Formula	System	Functional	Remark	¹⁷O quadrupolar coupling constant C_Q [MHz]
low-density amorphous InGaZnO<sub>4</sub> (4.75 g/cm³)	O atom (bonded to 1 In, 1 Ga and 1 Zn at 1.86 to 2.08 Å), undefected host, quenched structure no. 4	LAK on r2SCAN geometries	such values missed their lab check; a learned potential made the glass	4.57
amorphous In-Ga-Zn-O (In:Ga:Zn = 1:3:2)	O atom (bonded to 2 Ga and 2 Zn; 2.75 Å from the defect) at an O vacancy (charge +2; the missing O was bonded to 1 In and 2 Ga; nearest metals Ga at 2.3 Å, In at 2.3 Å, Ga at 2.8 Å, Ga at 3.2 Å and Ga at 3.2 Å)	LAK on r2SCAN geometries	such values missed their lab check; a learned potential made the glass	-2.35
amorphous In-Ga-Zn oxide (In:Ga:Zn = 1:2:1)	O atom (bonded to 2 Ga and 1 Zn at 1.85 to 1.96 Å), defect-free, quenched sample 1	r2SCAN with semicore states	such values missed their lab check; a learned potential made the glass	4.71
amorphous In-Ga-Zn oxide (In:Ga:Zn = 2:1:2)	O atom (bonded to 1 In, 1 Ga and 1 Zn; 3.60 Å from the defect) at an O vacancy holding one H (charge -1; as H on metal; the missing O was bonded to 1 In, 1 Ga and 2 Zn; nearest metals Ga at 1.5 Å, In at 1.9 Å, Zn at 2.2 Å, In at 3.0 Å and In at 3.6 Å)	HSE06 on r2SCAN geometries	such values missed their lab check; a learned potential made the glass; metals trap two of the electrons, and in HSE06 such forms are almost never as stable as charge +1	4.99